Simulation summary

[r2SCAN] SrNi₂In₅ in Immm: NN Ni–In separation = 2.49 Å, NN Sr–In separation = 3.58 Å
[r2SCAN] Y₂Bi₂O₇ in P2₁: NN Bi–O separation = 2.03 Å, NN Y–O separation = 2.20 Å
[r2SCAN] Hf₃Co₂RhGa₃ in P6̄2m: NN Rh–Ga separation = 2.55 Å, NN Co–Ga separation = 2.56 Å, NN Hf–Co separation = 2.70 Å
[r2SCAN] V₃Cr₃B₄ in Amm2: closest B–B contact distance = 1.79 Å, NN Cr–B separation = 2.21 Å, NN V–B separation = 2.23 Å
[r2SCAN] V₆CrGa in Pm3̄: closest V–V contact distance = 2.30 Å, NN V–Cr separation = 2.63 Å, NN V–Ga separation = 2.66 Å
[r2SCAN] IrGa in C2/m: NN Ir–Ga separation = 2.56 Å
[r2SCAN] Sr₃CaNi in Pm3̄m: NN Sr–Ni separation = 2.97 Å, NN Sr–Ca separation = 4.20 Å
[r2SCAN] dipotassium molybdate in C2/m: NN Mo–O separation = 1.77 Å, NN K–O separation = 2.67 Å
[r2SCAN] NaCuS4O14 in P21/c: NN S–O separation = 1.42 Å, NN Cu–O separation = 1.85 Å, NN Na–O separation = 2.32 Å
[r2SCAN] YRuZn4 in F-43m: closest Zn–Zn contact distance = 2.50 Å, NN Ru–Zn separation = 2.97 Å, NN Y–Zn separation = 2.98 Å
[r2SCAN+rVV10] C19H25NO8 in P1: NN H–N separation = 1.02 Å, NN C–H separation = 1.08 Å, NN C–O separation = 1.21 Å, closest C–C contact distance = 1.39 Å
[r2SCAN] Sc₂MgNi in P4/mmm: NN Sc–Ni separation = 2.71 Å, closest Mg–Mg contact distance = 3.18 Å
[r2SCAN+rVV10] MnSb₂S₄ in C2/m: NN Sb–S separation = 2.48 Å, NN Mn–S separation = 2.54 Å
[r2SCAN] ScAu₅Zn₄ in P4/mmm: NN Au–Zn separation = 2.73 Å, NN Sc–Au separation = 2.90 Å
[r2SCAN] LaPt4Sn12 in Im-3: NN Pt–Sn separation = 2.67 Å, NN La–Sn separation = 3.59 Å
[r2SCAN+rVV10] Sr₃NAt₃ in C2/m: NN Sr–N separation = 2.29 Å, NN Sr–At separation = 3.43 Å
[r2SCAN] HfCuAl in P-62m: NN Cu–Al separation = 2.50 Å, NN Hf–Cu separation = 2.73 Å
[r2SCAN+rVV10] Na₂In₂SeS₃ in C2: NN In–S separation = 2.46 Å, NN In–Se separation = 2.58 Å, NN Na–S separation = 2.75 Å
[r2SCAN] V3RhN in Pm-3m: NN V–N separation = 1.95 Å, NN V–Rh separation = 2.76 Å
[r2SCAN+rVV10] LaY2As3 in P-3m1: NN Y–As separation = 2.93 Å, NN La–As separation = 3.04 Å
[r2SCAN+rVV10] C₉H₈MgN₂O₆ in Cc: NN Mg–O separation = 2.05 Å
[r2SCAN] BaGdB12 in P4/mmm: closest B–B contact distance = 1.64 Å, NN Gd–B separation = 3.04 Å, NN Ba–B separation = 3.08 Å
[r2SCAN+rVV10] NaTlBr₄ in Cmcm: NN Tl–Br separation = 2.56 Å, NN Na–Br separation = 2.91 Å
[r2SCAN+rVV10] C₂₄H₂₆N₂O₂Si₂ in P1̄: NN H–C separation = 1.08 Å, closest C–C contact distance = 1.22 Å, NN N–C separation = 1.30 Å, NN C–O separation = 1.36 Å, NN Si–C separation = 1.85 Å